{"formula": "bond cleavage in CH3CH2I* to yield CH2CH2I* and H* on Rh(111) with an acetylacetonate adlayer of 1.9 ligands nm⁻²", "case": "1.57 nm² cell, acac: acetylacetonate", "xc": "harmonic transition-state theory on rev-vdW-DF2", "remark": "this method missed its lab check on clean surfaces' barriers; an adsorbed state may be short-lived", "log10 of the reverse rate constant in s⁻¹ at 300 °C, per site at unit coverages": 6.9}
{"formula": "amorphous In-Ga-Zn oxide (In:Ga:Zn = 2:3:1)", "case": "O atom (bonded to 2 In and 1 Ga; 3.26 Å from the defect) at an O vacancy (charge +2; the missing O was bonded to 2 In and 2 Ga; nearest metals Ga at 2.2 Å, In at 2.4 Å, In at 2.5 Å, Ga at 3.0 Å and Ga at 3.3 Å)", "xc": "DFT-r2SCAN", "remark": "not checked against measurements; a learned potential made the glass; without the cell's charged background, about 0.2 eV higher per unit of positive charge; with the core hole its sign may differ", "initial-state contribution to the O 1s binding energy shift from the average over O atoms in the defect-free film [eV]": -0.23, "initial-state O 1s core-level binding energy shift relative to the same atom in the defect-free structure [eV]": -0.01}
{"formula": "gaseous SbMe2(NHtBu)", "case": "name: (tert-butylamido)dimethylantimony", "xc": "binary-encounter-Bethe (BEB) theory on G0W0 levels//ωB97X-D3(BJ)", "remark": "not checked against measurements", "rate coefficient for ionization by electron impact (Maxwell–Boltzmann distribution, k_BT_e = 2 eV) [m³/s]": 9e-16, "rate coefficient for ionization by electron impact (Maxwell–Boltzmann distribution, k_BT_e = 3 eV) [m³/s]": 6.4e-15, "rate coefficient for ionization by electron impact (Maxwell–Boltzmann distribution, k_BT_e = 5 eV) [m³/s]": 3.9e-14, "rate coefficient for ionization by electron impact (Maxwell–Boltzmann distribution, k_BT_e = 10 eV) [m³/s]": 1.9e-13}
{"formula": "indium zinc oxide (amorphous, 1 In per 3 Zn)", "case": "Zn atom (bonded to 4 O; 3.89 Å from the defect) at an O vacancy holding one H (charge +1; as H on metal; the missing O was bonded to 1 In and 3 Zn; nearest metals Zn at 1.8 Å, In at 2.1 Å, Zn at 2.5 Å, Zn at 2.6 Å and Zn at 2.9 Å)", "xc": "HSE06 on r²SCAN geometries", "remark": "such values missed their lab check; a learned potential made the glass", "⁶⁷Zn quadrupolar coupling constant C_Q [MHz]": 15.1}
{"formula": "diamond cubic Si", "sg": "Fd-3m", "case": "Au on Si's site next to interstitial vanadium (V, which isn't a vacancy), charge 0, spin 1, about C3v symmetry, nucleus: Si with 4 Si at 2.36 to 2.42 Å and 1 V at 2.74 Å, 2.74 Å from the atom with the most spin, mean of 3 alike", "xc": "r²SCAN on HSE06 geometries", "remark": "the isotropic part lacks core polarization", "²⁹Si Fermi contact term [MHz]": 2.51, "anisotropic ²⁹Si hyperfine constant b (A∥ = a + 2b) [MHz]": -4.82}
{"formula": "the reaction H2* → 2 H* on Ir(211) precovered with 2.2 hfac per nm²", "case": "1.82 nm² cell, hfac: hexafluoroacetylacetonate", "xc": "RPBE//rev-vdW-DF2", "remark": "not checked against measurements; it may split as it lands", "ΔE_r (each adsorbed species calculated separately) [eV]": -0.85}
{"formula": "3C-SiC", "sg": "F-43m", "case": "F on C's site, net spin 0 μB at charge +3 and 1 μB at charge +2", "xc": "DFT-HSE06", "triple donor level (3+/2+) above E_v [eV]": 1.10, "triple donor level (3+/2+) below E_c [eV]": 1.12}
{"formula": "clean InN(000-1) surface with indium adatoms in a (2×2) arrangement", "case": "reaction GaCl3(g) → GaCl2* + Cl* (dissociative adsorption; GaCl2 goes to the In adatom and Cl to the N rest atom) at an adatom and the nearest rest atom (bare In and bare N), periodic surface cell, 1.30 nm²", "xc": "r²SCAN+rVV10", "remark": "not checked against measurements", "E_ads before reaction (negative = bound) [eV]": -4.32, "product energy referenced to the separated reactants [eV]": -1.05}
{"formula": "the aqueous cleavage of the Si-Cl bond of Si(SiH3)3-Cl (a cluster model of silicon after a halogen's etch) by OH⁻", "case": "1 further explicit water, etchant at 1 mol/L, direct path with no adduct", "xc": "r²SCAN-D4/SMD//B3LYP-D4", "remark": "this method missed its lab check; the change with temperature is unreliable; rough, as its top isn't a saddle; with so few waters the barrier may be far off", "per-bond log10 TST rate (rate in s⁻¹) for 1 M etchant at T = 80 °C": 7.4}
{"formula": "amorphous 3:2:1 indium-gallium-zinc oxide", "case": "O atom (neighbours Ga at 1.85 Å (which has 4 O), Zn at 1.95 Å (4 O), In at 2.23 Å (5 O); 2.53 Å from the defect) at interstitial H (charge -1; as H on metal; nearest metals In at 1.8 Å, Zn at 2.1 Å, Ga at 2.7 Å, Zn at 3.1 Å and Ga at 3.5 Å)", "xc": "HSE06 on r²SCAN geometries", "remark": "such values missed their lab check; a learned potential made the glass; usually not the lowest form at this charge", "¹⁷O C_Q [MHz]": 5.82, "quadrupole asymmetry parameter η": 0.53}
{"formula": "alpha-aluminium oxide", "sg": "R-3c", "case": "point defect Sc_Al, charge -1, spin 1/2, about C1 symmetry, nucleus: O with 4 Al at 1.85 to 1.98 Å, 3.31 Å from the atom with the most spin", "xc": "DFT-HSE06", "net p-electron spin within the atom's projector augmented-wave sphere [electrons]": 0.004}
{"formula": "titanium", "sg": "P63/mmc", "case": "substitutional Zn on the Ti site at the maximum of the generalized stacking fault energy (GSFE) curve for 1/3[-12-10] slip on the (10-10) plane", "xc": "DFT-r2SCAN", "remark": "this method probably overstates the magnetism", "m_Zn at the fault-plane nearest site [Bohr magnetons]": 0.01, "magnetic moment of the zinc atom at a site remote from the fault plane [Bohr magnetons]": 0.00}
{"formula": "gas-phase protolysis Ir(cod)Cp + HI → Ir(cod)I + CpH", "case": "cod: 1,5-cyclooctadiene", "xc": "r²SCAN-D4//ωB97X-D3(BJ)", "remark": "the same calculation in ωB97M-V missed its lab check on activation energies; the saddle lies below the separated products", "ΔH‡(298 K) relative to separated reactants on the singlet surface [kJ/mol]": 56.5}
{"formula": "germanium", "sg": "Fd-3m", "case": "Ge-site Hf impurity at the 90-degree Shockley partial dislocation, Burgers vector 1/6⟨112⟩, line along ⟨110⟩, glide plane (111), core structure: glide set, with the double-period reconstruction, one defect per 16.1 Å of line", "xc": "DFT-r2SCAN", "remark": "this method missed its lab check in Si", "dislocation binding energy of the defect with charge 0, positive if attractive [eV]": 1.30}
{"formula": "SiH3(NMe2) adsorbed on fluorinated bixbyite In2O3(111), with 10.1 F per nm²", "case": "coverage 0.56 per nm², intact", "xc": "r²SCAN+rVV10", "remark": "one of several forms of this termination", "sum of the net atomic Bader charges over the adsorbate [e]": 0.22, "vacuum level shift ΔE_vac due to adsorption [eV]": -0.71}
{"formula": "HF on Si-terminated HfSi(210) (b < c < a setting)", "xc": "RPBE//rev-vdW-DF2", "remark": "the same calculation in rev-vdW-DF2 missed its lab check on binding energies", "adsorption Gibbs free energy ΔG_ads(T, p) at T = 200 °C and p = 10 Pa, harmonic approximation [eV]": 0.66, "adsorption Gibbs free energy ΔG_ads(T, p) at T = 300 °C and p = 10 Pa, harmonic approximation [eV]": 0.88, "adsorption Gibbs free energy ΔG_ads(T, p) at T = 400 °C and p = 10 Pa, harmonic approximation [eV]": 1.09}